formula  space group  system  method  result
CsCl-type ZrZn  -  (100) surface  r2SCAN  surface energy 2.04 J/m2
Tl3Cd2AsI4  P-4m2  -  r2SCAN+rVV10  density 6.61 g/cm³; energy above competing phases 39 meV/atom; cohesive energy 2.41 eV/atom